## Tl2InAt3 [Immm, No. 71]
r2SCAN+rVV10 results
formation enthalpy: -0.5 eV atom⁻¹

## DyHoCF2 [P3m1, No. 156]
DFT (r2SCAN) results
hole effective mass mh* in the (001) plane: 1.6 mₑ
c-axis hole mass mh,c: 15 mₑ

## Mg6NiCoO8 [P4/mmm, No. 123]
hybrid DFT (HSE06) results
max abs(m) in Co atomic spheres: 2.60 Bohr magnetons
max abs(m) in Ni atomic spheres: 1.68 Bohr magnetons

## Zr2Te4O11Br2 [P-1]
r2SCAN+rVV10 results
hole effective mass at 27° from [111]: 0.47 mₑ
hole effective mass at 19° from [01−1]: 1.1 mₑ
hole effective mass at 5° from [1−1−1]: 1.4 mₑ